Calculated properties

r²SCAN+rVV10 predicts that SiH<sub>4</sub> on clean IrO<sub>2</sub>(110) (undissociated, 0.83 molecules/nm²) (remark: the thin slab distorts; at best metastable, as a reacted form is lower in r2SCAN+rVV10) has a shortest bond from adsorbate Si to surface Ir of 2.55 Å, a shortest bond from adsorbate H to surface Ir of 1.62 Å and a largest change in Si-H bond length on adsorption of 0.225 Å. rev-vdW-DF2 gives cyclo[CH(SiH)CHCHCHCH] adsorbed on Si-terminated IrSi(011) (axes b < a < c) a shortest Si–Ir bond length between adsorbate and surface of 2.36 Å, a shortest C–Si bond length between adsorbate and surface of 1.93 Å, a shortest C–Ir bond length between adsorbate and surface of 2.48 Å, an internal Si-H bond length of the adsorbate of 1.51 Å, an internal Si-C bond length of the adsorbate of 1.93 Å and a longest C–C bond in the adsorbed species of 1.58 Å.